Calculated properties

* Rb3PrBi2Se6 (C2/m): hybrid DFT (HSE06) (remark: 4f levels left out) computed band gap with spin-orbit coupling 2.00 eV, computed least direct gap with spin-orbit coupling 2.04 eV
* Ba₈MgAu₂ (C2/m), Au-197 Mossbauer data: DFT (r2SCAN) quadrupole splitting (Au) -2.00 mm/s, field gradient Vzz (Au) -18.8 ×10²¹ V/m², field gradient's asymmetry (Au) 0.07